DFT results

[HSE06] PbMgMn2Cl8 (P2/m, No. 10): sizes of the largest moments within atomic spheres (Mn) = 4.51 μB
[HSE06] CuNiCoF6 (C2/c, No. 15): sizes of the largest moments within atomic spheres (Co) = 2.62 μB, sizes of the largest moments within atomic spheres (Ni) = 1.75 μB, sizes of the largest moments within atomic spheres (Cu) = 0.83 μB
[r2SCAN] ScFeOs (Imma, No. 74): electrons per atom (filled shells, Sc 3d) = 1.9, band centre from the Fermi level (filled shells, Sc 3d) = -2.10 eV, electrons per atom (filled shells, Fe 3d) = 6.7, band centre from the Fermi level (filled shells, Fe 3d) = -2.82 eV, electrons per atom (filled shells, Os 5d) = 7.1, band centre from the Fermi level (filled shells, Os 5d) = -3.07 eV
[r2SCAN] Nb5Ru6Al (Immm, No. 71): mean Bader basin volume (Nb) = 13.1 Å³, mean Bader basin volume (Ru) = 18.8 Å³, mean Bader basin volume (Al) = 6.0 Å³
[r2SCAN+rVV10] Rb2Ba(SeO3)2 (R-3m, No. 166): mean Bader basin volume (Rb) = 27.0 Å³, mean Bader basin volume (Ba) = 24.2 Å³, mean Bader basin volume (Se) = 19.4 Å³, mean Bader basin volume (O) = 18.6 Å³
[r2SCAN+rVV10] C2H4LiO5P (P21/c): distance to the next valence band = 0.00 eV
[r2SCAN] La3Ge2Si4 (C2/m, No. 12): unscreened plasma energy of free electrons = 4.93 eV, least unscreened plasma energy over polarisations = 3.45 eV, lowest plasmon = 13.78 eV, plasmonic quality −ε1/ε2 at 633 nm = 0.54, sunlight absorbed by an opaque piece = 37 %, daylight through a 10 nm film = 29 %
[r2SCAN+rVV10] Pt3P2S8 (P-3m1, No. 164): nearest neighbours (P–S) = 1.90 Å, nearest neighbours (Pt–S) = 2.33 Å
[r2SCAN with spin–orbit coupling] Pb2HgI4 (R-3m): valence spin splitting = 0.00 meV, valence spin splitting coefficient α = 0.00 eV Å, conduction spin splitting = 0.00 meV, conduction spin splitting coefficient α = 0.00 eV Å
[r2SCAN with spin–orbit coupling] RbTl2PaSe4 (P2/m, No. 10): valence spin splitting = 0.00 meV, valence spin splitting coefficient α = 0.00 eV Å, conduction spin splitting = 0.00 meV, conduction spin splitting coefficient α = 0.00 eV Å
[r2SCAN] SrCa4Al5Sn (P-6m2, No. 187): interband ε2 (0.5 eV) = 33, interband ε2 (0.75 eV) = 31, interband ε2 (1 eV) = 29, interband ε2 (1.25 eV) = 30, interband ε2 (1.5 eV) = 23, interband ε2 (2 eV) = 24
[r2SCAN] LaTiNbO6 (C2): electron density of states mass = 7.7 m_e, effective density of conduction states at 300 K = 5.3e+20 per cm³, distance to the next conduction band = 0.00 eV, hole mass = 4.4 m_e, hole density of states mass = 5.5 m_e, effective density of valence states at 300 K = 3.2e+20 per cm³
[r2SCAN+rVV10] YAtCl2 (C2/m, No. 12): electron mass within layers = 0.92 m_e, electron density of states mass = 1.0 m_e, effective density of conduction states at 300 K = 2.5e+19 per cm³, distance to the next conduction band = 0.32 eV, hole mass = 5.9 m_e, hole mass within layers = 13 m_e
[r2SCAN+rVV10] Sr3Cu2Sb4 (C2/m, No. 12), recoil-free γ-ray resonance absorption by antimony-121: mean isomer shift against InSb = 0.29 mm/s
[r2SCAN] CuAuO2 (I4122, No. 98): mean Bader charge (Cu) = 1.01 e, mean Bader charge (Au) = 0.88 e, mean Bader charge (O) = -0.94 e
[r2SCAN+rVV10 shifted to the HSE06 gap] Ca2PbMgTe4 (P2/m, No. 10): refractive index at 589 nm (at 5° from a) = 3.15, refractive index at 589 nm (along b) = 3.23, refractive index at 589 nm (nearly perpendicular to the ab plane) = 3.26